crystal  space group  theory  result
rhombohedral CsBe2(BO3)F2 (cesium beryllium borate fluoride)  R32, No. 155  r2SCAN+rVV10  theoretical density 3.43 g/cc; energy relative to the most stable decomposition products -24 meV per atom; E_coh 5.87 eV/atom
rhombohedral CsInCl2  R-3m, No. 166  hybrid DFT (HSE06)  calculated direct band gap 3.96 eV